Calculated properties

Calculations on neutral V_S (site 4 of 4) in WNbS2Se2 (Cm) (calculated in a cell of 24 atoms) with r2SCAN+D3(BJ) yield an average outward breathing displacement of the defect's nearest neighbours of 0.000 angstrom and a maximum host-atom displacement of 0.063 angstrom.

Calculations on neutral V_Bi in BiSc2Te (R-3m) (calculated in a cell of 28 atoms) with r2SCAN meta-GGA yield an average outward breathing displacement of the defect's nearest neighbours of 0.022 angstrom and a maximum host-atom displacement of 0.053 angstrom.

With r2SCAN+D3(BJ), we obtain for a neutral Bi vacancy (next to 4 S and 2 Te) in Bi3SbS2Te4 (P1) (30-atom cell) an average outward breathing displacement of the defect's nearest neighbours of 0.173 angstrom and a maximum host-atom displacement of 0.638 angstrom.

Calculations on a neutral S vacancy (site 2 of 4) in Ag2AlAsS4 (P1) (32-atom cell) with r2SCAN meta-GGA yield an average outward breathing displacement of the defect's nearest neighbours of -0.560 angstrom and a maximum host-atom displacement of 1.091 angstrom.

With r2SCAN meta-GGA, we obtain for neutral V_N (next to 3 Mo, 1 Ta and 2 W) in Mo2WTaN4 (C2) (calculated in a cell of 24 atoms) an average outward breathing displacement of the defect's nearest neighbours of -0.009 angstrom and a maximum host-atom displacement of 0.056 angstrom.

Calculations on neutral V_Mg (next to 5 Al, 5 Mg and 2 Sr) in Al5Mg7Sr (Cm) (calculated in a cell of 26 atoms) with r2SCAN meta-GGA yield an average outward breathing displacement of the defect's nearest neighbours of -0.035 angstrom and a maximum host-atom displacement of 0.065 angstrom.

Calculations on neutral V_O (site 1 of 2) in CdO (Pmmn) (calculated in a cell of 24 atoms) with r2SCAN meta-GGA yield an average outward breathing displacement of the defect's nearest neighbours of -0.192 angstrom and a maximum host-atom displacement of 0.224 angstrom.

Calculations on neutral Sb_Hf in HfSb2 (P4/nmm) (calculated in a cell of 24 atoms) with r2SCAN meta-GGA yield an average outward breathing displacement of the defect's nearest neighbours of 0.081 angstrom and a maximum host-atom displacement of 0.277 angstrom.

Calculations on neutral V_Sb (site 4 of 5) in Ga4In3As2Sb5 (P1) (calculated in a cell of 28 atoms) with r2SCAN meta-GGA yield an average outward breathing displacement of the defect's nearest neighbours of -0.265 angstrom and a maximum host-atom displacement of 1.100 angstrom.

With r2SCAN+rVV10, we obtain for neutral v_Mo (site 1 of 3) in VMo3Se4Te4 (P3m1) (calculated in a cell of 36 atoms) an average outward breathing displacement of the defect's nearest neighbours of 0.006 angstrom and a maximum host-atom displacement of 0.216 angstrom.

Calculations on neutral V_Pd in CuPd2Ca2 (Immm) (calculated in a cell of 30 atoms) with r2SCAN meta-GGA yield an average outward breathing displacement of the defect's nearest neighbours of 0.000 angstrom and a maximum host-atom displacement of 0.034 angstrom.

Calculations on neutral Hf_Ta (site 2 of 3) in Ta5HfC6 (P-3m1) (calculated in a cell of 48 atoms) with r2SCAN meta-GGA yield an average outward breathing displacement of the defect's nearest neighbours of 0.031 angstrom and a maximum host-atom displacement of 0.032 angstrom.

Calculations on neutral V_Br in SrKBr3 (R-3) (calculated in a cell of 30 atoms) with HSE06 hybrid DFT yield an average outward breathing displacement of the defect's nearest neighbours of -0.077 angstrom and a maximum host-atom displacement of 0.201 angstrom.

With r2SCAN meta-GGA, we obtain for a neutral Zr-on-V antisite in ZrVO4 (P2/c) (24-atom cell) an average outward breathing displacement of the defect's nearest neighbours of 0.104 angstrom and a maximum host-atom displacement of 0.179 angstrom.

Calculations on a neutral Si vacancy in LaRu2SiAs (I4mm) (25-atom cell) with r2SCAN meta-GGA yield an average outward breathing displacement of the defect's nearest neighbours of 0.041 angstrom and a maximum host-atom displacement of 0.058 angstrom.

Calculations on a neutral S vacancy in In4Se3S (P-3m1) (48-atom cell) with r2SCAN+D3(BJ) yield an average outward breathing displacement of the defect's nearest neighbours of -0.381 angstrom and a maximum host-atom displacement of 0.389 angstrom.

With r2SCAN meta-GGA, we obtain for neutral V_Te (site 3 of 7) in Zn4Be3Te7 (R3m) (calculated in a cell of 42 atoms) an average outward breathing displacement of the defect's nearest neighbours of -0.346 angstrom and a maximum host-atom displacement of 1.687 angstrom.

Calculations on a neutral La vacancy in LaZn3N3 (P63/mmc) (42-atom cell) with r2SCAN meta-GGA yield an average outward breathing displacement of the defect's nearest neighbours of 0.150 angstrom and a maximum host-atom displacement of 0.203 angstrom.

Calculations on neutral Al_Ag in Al3AgTi2 (P3m1) (calculated in a cell of 24 atoms) with r2SCAN meta-GGA yield an average outward breathing displacement of the defect's nearest neighbours of 0.003 angstrom and a maximum host-atom displacement of 0.025 angstrom.

Calculations on neutral Ti_Al in Al2Mo3Ti3 (R32) (calculated in a cell of 32 atoms) with r2SCAN meta-GGA yield an average outward breathing displacement of the defect's nearest neighbours of 0.007 angstrom and a maximum host-atom displacement of 0.047 angstrom.

Calculations on neutral Mg_Pt in PtMgTe (F-43m) (calculated in a cell of 24 atoms) with r2SCAN meta-GGA yield an average outward breathing displacement of the defect's nearest neighbours of 0.141 angstrom and a maximum host-atom displacement of 0.300 angstrom.

Calculations on neutral Tl_Rb in TlNaRb2F6 (Fm-3m) (calculated in a cell of 40 atoms) with r2SCAN meta-GGA yield an average outward breathing displacement of the defect's nearest neighbours of 0.002 angstrom and a maximum host-atom displacement of 0.005 angstrom.

Calculations on neutral V_Zn (next to 8 Sc and 6 Zn) in Zn3Sc4Si (R-3m) (calculated in a cell of 32 atoms) with r2SCAN meta-GGA yield an average outward breathing displacement of the defect's nearest neighbours of -0.039 angstrom and a maximum host-atom displacement of 0.088 angstrom.

With r2SCAN meta-GGA, we obtain for neutral V_Rh (11-fold site) in Rh6SrSbAs3 (P-6m2) (calculated in a cell of 33 atoms) an average outward breathing displacement of the defect's nearest neighbours of -0.026 angstrom and a maximum host-atom displacement of 0.257 angstrom.